At the r2SCAN+U level, tetragonal MgNiZrO₄ (P4₁22) shows a magnetic moment of 0.00 μB/atom.
According to r2SCAN+rVV10, rhombohedral magnesium silicofluoride (MgSiF₆) (R3̄) has a magnetic moment of 0.00 μB/atom.